DFT results

Task: estimate the r2SCAN+rVV10 result for silver at the gold position (next to 5 Au, 4 Sc and 1 V) in ScVAu<sub>4</sub> (space group P4/mmm, #123) (1/16 substitution) (remark: doubtful: it includes the strain energy of another functional's geometry).
Answer: substitutional energy 0.69 eV

Q: What does r2SCAN-L give for lanthanum at the strontium position in SrCuBi (space group P4/nmm, #129) (1/8 substitution) (remark: doubtful: it includes the strain energy of another functional's geometry)?
A: The substitutional energy is -0.12 eV.

Task: estimate the TM result for tellurium at the phosphorus position in Ga<sub>4</sub>PAsSb<sub>2</sub> (space group I-4, #82) (1/4 substitution) (remark: doubtful: it includes the strain energy of another functional's geometry).
Answer: substitutional energy 1.03 eV

Q: What does r2SCAN+SOC give for zinc at the indium position in antiperovskite Ni<sub>3</sub>InN (1/8 substitution)?
A: The substitutional energy is -0.13 eV.

Task: estimate the r2SCAN+rVV10 result for tungsten at the tantalum position in TiTa<sub>2</sub>Mo (space group Immm, #71) (1/18 substitution) (remark: doubtful: it includes the strain energy of another functional's geometry).
Answer: substitutional energy -0.10 eV

Q: What does DFT-PBEsol give for Cu substituting for Zn (4-fold site) in KZn4P3 (space group R-3m) (1 in 16)?
A: The substitutional energy is 0.27 eV.

Q: What does WC give for arsenic at the phosphorus position (next to 4 In) in In<sub>4</sub>AlP<sub>4</sub>Sb (space group I-4m2, #119) (1/12 substitution) (remark: doubtful: it includes the strain energy of another functional's geometry)?
A: The substitutional energy is -0.03 eV.

Q: What does DFT-HSE06 give for antimony at the selenium position (site 1 of 3) in CdHgSeTe (space group P3m1, #156) (1/9 substitution)?
A: The substitutional energy is 1.56 eV.

Q: What does DFT-r2SCAN give for sulfur at the oxygen position (4-fold site) in KAgCO<sub>3</sub> (space group Ibca, #73) (1/12 substitution)?
A: The substitutional energy is 2.30 eV.

Task: estimate the r2SCAN+D3(BJ)-ATM result for H substituting for O (2-fold site) in InSeO3F (space group P21/m) (1 in 12).
Answer: substitutional energy 3.79 eV

Q: What does r2SCAN+rVV10 give for tungsten at the tantalum position in Ta<sub>3</sub>Mn (space group Pm-3n, #223) (1/24 substitution)?
A: The substitutional energy is -0.04 eV.

Q: What does rev-vdW-DF2 give for sulfur at the selenium position (next to 2 Nb and 1 Rh) in RhNbSe<sub>2</sub>Te<sub>2</sub> (space group Pm, #6) (1/8 substitution)?
A: The substitutional energy is -0.43 eV.